Computed values

| Formula | Space group | Case | Method | Remark | Result |
|---|---|---|---|---|---|
| auricupride (AuCu3) | - | substitutional Cd on the Cu site (CdCu), 1 in 24 | r²SCAN+SOC | doubtful | electronic DOS in a window of about ±0.4 eV centered on the Fermi energy 0.286 states/eV per atom |
| Ti4Nb4Ir | I4/mmm | (100) surface, 9.6 Å film | hybrid DFT (HSE06) | doubtful: it includes the strain energy of another functional's geometry | specific surface energy 1.93 J m⁻² |
| Mo1 O6 W1 | P4mm | - | PET-OMat-S (machine-learned potential) | doubtful: the cell and its end members may not have kept one structure | energy relative to the composition-weighted average of WO3 and MoO3 in their P4/nmm forms 8.452 meV per atom |
| Ba1 Ca8 Sr4(110) | C2/m | 15.5 Å film | DFT (r2SCAN) | - | WF 2.67 eV |
| Mn2FePt3Ni6 | P4/mmm | Ge substituting for Ni (next to 4 Mn, 4 Ni and 4 Pt), 1 in 24 | DFT (PBEsol) | - | a 3.707 Å; lattice constant c 10.64 Å; average distance from the dopant site to its 12 nearest neighbors 2.617 Å; ΔV/V (per-atom volumes) 0.534 % |
| Al5 W1 | P6322 | substitutional Ta on the W site (TaW), 1 in 6 | DFT (r2SCAN) | - | electronic DOS in a window of about ±0.4 eV centered on the Fermi energy 0.172 states/eV per atom |
| MgTiIrPt | I-4m2 | (100) surface, 10.3 Å film | DFT (r2SCAN) | - | specific surface energy 2.12 J m⁻² |
| Cu1 Ga1 Se3 Zn1 | Cm | - | hybrid DFT (HSE06) | - | calculated largest gap near E_F 1.210 eV; calculated gap between the highest occupied and lowest unoccupied levels 1.210 eV |
| CdMg3Zn2O6 | Cm | - | MACE-MPA-0+D3(BJ) (machine-learned potential) | - | B_0 120 GPa |
| Al2 Ga3 Y1(10-10) | P-3m1 | 7.8 Å film | hybrid DFT (HSE06) | - | calculated bandgap energy 0.00 eV |
| Cr1 Mn1 Ta4 | Amm2 | - | PET-OMat-S (machine-learned potential) | - | modulus of rigidity (Hill average) 61.47 GPa; Young's modulus E in the Hill approximation 167.9 GPa; highest Gamma-point phonon wavenumber of the calculated cell 235.3 cm-1; energy relative to the composition-weighted average of Cr5Mn and Ta5Mn in their Cmmm forms -17.87 meV per atom; Poisson's ratio from the Hill-averaged bulk and shear moduli 0.365; polycrystalline P-wave velocity 4.475 km s⁻¹ |
| Co2 Fe1 Ga4 | I4/mmm | - | BEEF-vdW | doubtful: the run may have ended in a false, metastable or unconverged electronic or spin state | electronic DOS in a window of about ±0.4 eV centered on the Fermi energy 0.590 states/eV per atom; max. atomic spin moment m_s 0.007 μB |
| Ga1 Hf2 Zn2(110) | Cmmm | 8.0 Å film | rev-vdW-DF2 | doubtful: it includes the strain energy of another functional's geometry | specific surface energy 2.14 J m⁻² |
| post-perovskite magnesium metagermanate(110) | Cmcm | 10.8 Å film | r²SCAN+rVV10 | doubtful: it includes the strain energy of another functional's geometry | specific surface energy 2.11 J m⁻² |
| Fe2 O14 P4 Pb1 | P-1 | neutral O vacancy (VO) (site 5 of 7), 42-atom cell, from the pure elements | hybrid DFT (HSE06) | not the ground state | formation enthalpy 4.32 eV |
| Br6 Sn1 Zr1 | C2/m | - | DD-RSH-CAM | - | calculated largest gap near E_F 3.141 eV; calculated gap between the highest occupied and lowest unoccupied levels 3.141 eV |